According to r2SCAN+rVV10, antipolar o-Hf0.25Zr0.75O2 (Pbca) with uncompensated V_O on 3.12% of O sites (zero stress, one Zr24Hf8O62 special quasirandom structure (SQS)) (remark: not checked against measurements) has an energy relative to the polar orthorhombic Pca2_1 phase of -17.6 meV per formula unit.
At the r2SCAN+rVV10 level, non-polar orthorhombic (Pbcn) HfO2 with V on 12.5% of the cation sites and N on 6.25% of the anion sites (stress-free, one quasi-random Hf28V4O60N4 cell) (remark: not checked against measurements) shows an energy relative to the polar orthorhombic Pca2_1 phase of 21.9 meV per formula unit.
At the r²SCAN level, antipolar orthorhombic (Pbca) ZrO2 with Sn on 6.25% of the cation sites (stress-free, one quasi-random Zr30Sn2O64 cell) (remark: not checked against measurements) shows an energy relative to the polar orthorhombic Pca2_1 phase of -7.5 meV per formula unit.
At the r²SCAN level, antipolar orthorhombic HfO2 (space group Pbca) in which aluminum and scandium substitute for 6.25% and 6.25% of the cations, respectively, and 3.12% of the oxygen sites are left empty to compensate (zero stress, one Hf28Al2Sc2O62 special quasirandom structure (SQS)) (remark: not checked against measurements) shows an energy relative to the polar orthorhombic Pca2_1 phase of -3.9 meV per formula unit.
According to GGA-PBEsol, antipolar orthorhombic Hf0.5Zr0.5O2 (space group Pbca) in which aluminum and germanium substitute for 12.5% and 6.25% of the cations, respectively, and 3.12% of the oxygen sites are left empty to compensate (zero stress, one Hf13Zr13Al4Ge2O62 special quasirandom structure (SQS)) (remark: not checked against measurements; the polar phase is strongly distorted) has an energy relative to the polar orthorhombic Pca2_1 phase of -0.1 meV per formula unit.
According to r2SCAN+rVV10, antipolar Pbca-ZrO2 with 3.12% of the host cations replaced by tellurium (zero stress, one Zr31TeO64 special quasirandom structure (SQS)) (remark: not checked against measurements) has an energy relative to the polar orthorhombic Pca2_1 phase of -9.2 meV per formula unit.
According to HSE06 on r2SCAN+rVV10 geometries, tetragonal (P42/nmc) ZrO2 with Nb on 3.12% of the cation sites and N on 1.56% of the anion sites (stress-free, one quasi-random Zr31NbO63N cell) (remark: the same calculation in r2SCAN+rVV10 missed its lab check) has an energy relative to the polar orthorhombic Pca2_1 phase of 28.9 meV per formula unit.
At the DFT-LDA level, Ge-doped m-ZrO2 (space group P21/c), 3.12 cat.% Ge, with uncompensated O vacancies at 1.56% of O sites (zero stress, one Zr31GeO63 special quasirandom structure (SQS)) (remark: not checked against measurements) shows an energy relative to the polar orthorhombic Pca2_1 phase of -28.6 meV per formula unit.
According to r²SCAN, the P21/c monoclinic phase of ZrO2 with Ce dopants occupying 12.5% of cation sites (zero stress, one Zr28Ce4O64 special quasirandom structure (SQS)) (remark: not checked against measurements) has an energy relative to the polar orthorhombic Pca2_1 phase of -25.3 meV per formula unit.
At the r2SCAN+rVV10 level, HfO2 + 18.8 at.% Al (cation basis), orthorhombic Pbca, antipolar, with 4.69% of O sites empty to balance the dopant charge (zero stress, one Hf26Al6O61 special quasirandom structure (SQS)) (remark: not checked against measurements; the polar phase is strongly distorted) shows an energy relative to the polar orthorhombic Pca2_1 phase of -11.6 meV per formula unit.
According to r²SCAN, monoclinic (P21/c) HfO2 with B on 6.25% of the cation sites and compensating vacancies on 1.56% of the O sites (stress-free, one quasi-random Hf30B2O63 cell) (remark: not checked against measurements) has an energy relative to the polar orthorhombic Pca2_1 phase of -60.0 meV per formula unit.
According to GGA-PBEsol, HfO2 + 12.5 at.% Y (cation basis), orthorhombic Pbca, antipolar, with 3.12% of O sites empty to balance the dopant charge (zero stress, one Hf28Y4O62 special quasirandom structure (SQS)) (remark: not checked against measurements) has an energy relative to the polar orthorhombic Pca2_1 phase of -3.0 meV per formula unit.